Simulation summary

When the B-H pair (interstitial B and interstitial H) in Mo (Im-3m) (108-site supercell, 2.41 Å apart, sharing 2 host neighbours, B beside 6 Mo, H beside 4 Mo) is calculated with r²SCAN, the relaxation volume change ΔV_rel on pairing is -0.3 Å3, the maximum displacement d_max of the host atoms is 0.42 Å, the partial charge on boron from Bader analysis is -0.98 e, the d_min(B-Mo) is 1.99 Å, the partial charge on hydrogen from Bader analysis is -0.49 e and the d_min(H-Mo) is 1.84 Å.